Tl3ErTm2Te6 [C2/m] by r2SCAN+rVV10 → distance to the next valence band 0.91 eV
BaK2Br6 [No. 2] by r2SCAN+rVV10 → distance to the next valence band 0.11 eV
NaKRbAs [No. 164] by r2SCAN+rVV10 → distance to the next valence band 0.00 eV
Ca3SbP [No. 63] by r2SCAN+rVV10 → distance to the next valence band 0.00 eV
Ti6Li2O13 [No. 12] by r²SCAN → distance to the next valence band 0.00 eV
PaLiBr6 [No. 5] by r2SCAN+rVV10 → distance to the next valence band 0.14 eV
ZrInLiBr6 [No. 163] by r2SCAN+rVV10 → distance to the next valence band 0.55 eV
BaB2Te2S6 [No. 2] by r2SCAN+rVV10 → distance to the next valence band 0.28 eV
NASICON-type RbSn2P3O12 by r²SCAN → distance to the next valence band 0.00 eV
C15H11NO4S [No. 2] by r2SCAN+rVV10 → distance to the next valence band 0.00 eV
CH7N3O4S [No. 14] by r2SCAN+rVV10 → distance to the next valence band 0.00 eV
BaSbO2At [No. 63] by r2SCAN+rVV10 → distance to the next valence band 0.47 eV